First-principles data

* Ta3Nb5 (R32, no. 155): r2SCAN meta-GGA ρ 11.27 g cm⁻³, mean nearest-neighbor separation 2.710 Å, lattice parameter a 7.554 Å, unit-cell edge length c 9.007 Å, mean distance between the Nb site and its first-shell neighbors 3.040 Å
* Sc2SbS (R-3m, no. 166): r2SCAN meta-GGA ρ 4.731 g cm⁻³, mean nearest-neighbor separation 2.724 Å, lattice parameter a 3.891 Å, unit-cell edge length c 19.57 Å, average S-site bond length (6 nearest neighbors) 2.668 Å
* ZrTiW2C3 (Cm, no. 8): r2SCAN meta-GGA ρ 10.55 g cm⁻³, mean nearest-neighbor separation 2.119 Å, lattice parameter a 10.47 Å, unit-cell edge length b 3.134 Å, unit-cell edge length c 5.361 Å, cell angle beta (conventional cell) 103.8 deg
* FeGaIn (Pmmm, no. 47), spins alternating (010) planes: GGA-PBEsol ρ 7.918 g cm⁻³, mean nearest-neighbor separation 2.515 Å
* NiAs-type MgS (P63/mmc): HSE06 hybrid DFT ρ 2.658 g cm⁻³, mean nearest-neighbor separation 2.602 Å, lattice parameter a 3.640 Å, unit-cell edge length c 6.138 Å, minimum distance from Mg to any other atom 2.602 Å [measured: MgS (cubic, Fm-3m): density = 2.68 g/cm³ (298 K)]
* AuTaBr6 (R-3, no. 148): r2SCAN meta-GGA ρ 6.142 g cm⁻³, mean nearest-neighbor separation 2.565 Å, lattice parameter a 6.636 Å, unit-cell edge length c 18.23 Å, mean distance between the Br site and its first-shell neighbors 2.527 Å
* Hf4Ag3PdCu4 (Cmmm, no. 65): r2SCAN meta-GGA ρ 11.76 g cm⁻³, mean nearest-neighbor separation 2.751 Å, lattice parameter a 6.647 Å, unit-cell edge length b 17.17 Å, unit-cell edge length c 6.921 Å
* Co5CuP (P4/mmm, no. 123): r2SCAN meta-GGA ρ 8.144 g cm⁻³, mean nearest-neighbor separation 2.307 Å, lattice parameter a 3.658 Å, unit-cell edge length c 5.929 Å, mean distance between the Co site and its first-shell neighbors 2.405 Å
* InGaMgO4 (R3m): r2SCAN meta-GGA ρ 5.577 g cm⁻³, mean nearest-neighbor separation 1.983 Å, lattice parameter a 3.337 Å, unit-cell edge length c 25.28 Å, average Mg-site bond length (4 nearest neighbors) 1.980 Å
* Cu6CoNi (P-6m2, no. 187): GGA-PBEsol ρ 9.383 g cm⁻³, mean nearest-neighbor separation 2.485 Å, lattice parameter a 2.485 Å, unit-cell edge length c 16.51 Å, average Cu-site bond length (12 nearest neighbors) 2.502 Å
* CaZnO2 (Pmmn): GGA-PBEsol ρ 4.926 g cm⁻³, mean nearest-neighbor separation 2.167 Å, lattice parameter a 3.173 Å, unit-cell edge length b 4.651 Å, unit-cell edge length c 6.281 Å, average Ca-site bond length (6 nearest neighbors) 2.326 Å
* Nb7W (I4/mmm, no. 139): GGA-PBEsol ρ 10.06 g cm⁻³, mean nearest-neighbor separation 2.809 Å, lattice parameter a 4.598 Å, unit-cell edge length c 13.03 Å, average W-site bond length (8 nearest neighbors) 2.803 Å
* W2HfVN4 (R3m, no. 160): GGA-PBEsol ρ 13.38 g cm⁻³, mean nearest-neighbor separation 2.099 Å, lattice parameter a 3.099 Å, unit-cell edge length c 29.25 Å, average W-site bond length (6 nearest neighbors) 2.191 Å
* Mg2Zn3S5 (I-4m2, no. 119): HSE06 hybrid DFT ρ 3.205 g cm⁻³, mean nearest-neighbor separation 2.375 Å, lattice parameter a 3.894 Å, unit-cell edge length c 27.68 Å, average Zn-site bond length (4 nearest neighbors) 2.360 Å
* Mn3CoIn4 (P4/mmm, no. 123): r2SCAN meta-GGA ρ 8.050 g cm⁻³, mean nearest-neighbor separation 2.834 Å, lattice parameter a 3.077 Å, unit-cell edge length c 14.88 Å, mean distance between the In site and its first-shell neighbors 2.944 Å
* CSe2 (P4_2/mnm, no. 136), at 0.5 GPa, started as P42/mnm: HSE06+D3 ρ 2.993 g cm⁻³, mean nearest-neighbor separation 1.684 Å, minimum distance from C to any other atom 1.684 Å
* LiCdBi (Cmcm): r2SCAN+rVV10 ρ 7.606 g cm⁻³, mean nearest-neighbor separation 2.946 Å, lattice parameter a 3.149 Å, unit-cell edge length b 19.36 Å, unit-cell edge length c 4.702 Å, average Cd-site bond length (10 nearest neighbors) 2.993 Å
* Sr3NiO (Pm-3m): r2SCAN meta-GGA ρ 4.345 g cm⁻³, mean nearest-neighbor separation 2.736 Å, lattice parameter a 5.053 Å, average Ni-site bond length (12 nearest neighbors) 3.573 Å
* ScHTeSe (Cmc21): HSE06+D3 ρ 4.293 g cm⁻³, mean nearest-neighbor separation 2.138 Å, lattice parameter a 4.024 Å, unit-cell edge length b 16.73 Å, unit-cell edge length c 5.805 Å, average Te-site bond length (4 nearest neighbors) 2.924 Å
* CuAgCdSiSe2Te2 (Ama2, no. 40): HSE06 hybrid DFT ρ 5.572 g cm⁻³, mean nearest-neighbor separation 2.478 Å, lattice parameter a 8.441 Å, unit-cell edge length b 8.665 Å, unit-cell edge length c 11.82 Å
* ZrV2C2 (Immm): r2SCAN meta-GGA ρ 5.854 g cm⁻³, mean nearest-neighbor separation 2.072 Å, lattice parameter a 3.113 Å, unit-cell edge length b 3.996 Å, unit-cell edge length c 9.900 Å, average V-site bond length (4 nearest neighbors) 2.024 Å
* Zr8Mo (I4/mmm, no. 139): GGA-PBEsol ρ 7.205 g cm⁻³, mean nearest-neighbor separation 2.929 Å, lattice parameter a 10.68 Å, unit-cell edge length c 3.337 Å, mean distance between the Zr site and its first-shell neighbors 3.153 Å
* Ba2SrCu3As3 (R32, no. 155), R32 order with 58% unlike pairs: r2SCAN meta-GGA ρ 5.926 g cm⁻³, mean nearest-neighbor separation 2.750 Å, lattice parameter a 7.417 Å, unit-cell edge length c 27.45 Å
* Hf2SiNi4Ge4 (Immm, no. 71): r2SCAN meta-GGA ρ 9.305 g cm⁻³, mean nearest-neighbor separation 2.475 Å, lattice parameter a 3.874 Å, unit-cell edge length b 6.593 Å, unit-cell edge length c 12.72 Å, average Si-site bond length (6 nearest neighbors) 2.709 Å